Calculated properties

A top In atom (originally bonded to 6 F) carrying 2 CH3CN on InF3(01-12) (1.17 nm² cell) was studied in r2SCAN+rVV10 (remark: a state may be metastable), where its atomic charge of In from Bader analysis equals 2.20 e, its summed ligand Bader charge equals 0.23 e, its displacement of the In atom toward the vacuum equals 0.09 Å, its shortest In–surface bond length equals 2.05 Å and its residual coordination number of the In atom to the surface equals 4.